DFT results

Formula  Space group  Functional  Remark  Mixing energy relative to In2BiSe and In2BiS in the I41/amd structure [meV/atom]
orthorhombic In8Bi4SeS3  C222, no. 21  BEEF-vdW  doubtful: it includes the strain energy of another functional's geometry  1.467
orthorhombic In8Bi4Se3S  C222, no. 21  AM05  doubtful: it includes the strain energy of another functional's geometry  1.340